When TiNb4N5 (I4/mmm) (+1% biaxial strain in the (100) plane) is calculated with r2SCAN+D3(BJ), the E_strained − E_unstrained is 3.576 meV/atom and the average in-plane stress (σxx + σyy)/2 (tensile > 0) is 5.438 GPa.